Simulation summary

| Compound | Symmetry | Theory | Calculated band-gap energy [eV] |
|---|---|---|---|
| SrB₆O₁₀ | P2₁ | DFT-HSE06 | 8.9 |
| AlGe₃N₅ | P2₁ | DFT-HSE06 | 3.9 |
| Na₆Cd₂O₂(O₂)₃ | R3m | GW (G0W0 from HSE06) | 3.3 |
| K₂Ta₃Br₉ | C2/m | DD-r2SCANH with spin-orbit coupling | 2.5 |
| SbI₂F | P1̄ | DFT-HSE06 | 2.9 |
| B₂N₂Se | P2₁ | DFT-HSE06 | 2.3 |
| Fe₃In₅O₁₂ | P6̄m2 | DFT-HSE06 | 2.3 |
| Li₂₄MnO₁₃(O₂) | P1̄ | DFT-HSE06 | 3.2 |